First-principles data

Within HSE06 (partly with r2SCAN force constants) + T-matrix and Boltzmann transport, indium-site cerium in ZnInGaO4 in R3m, #160 (orientationally averaged, ordered configuration, +1 charge state, without scattering by free carriers) (remark: the same calculation in r2SCAN missed its lab check on dopants that give free carriers; the defect's scattering is probably a little low; the real, disordered material conducts heat much less well) is found to have a critical defect concentration for a 10% drop in κL at 300 K of 1.3e+20 per cm³.